DFT results

HSE gives monoclinic TiPdPt6 (C2/m) an average DOS within approximately ±0.2 eV of the Fermi level of 0.669 states/eV per atom.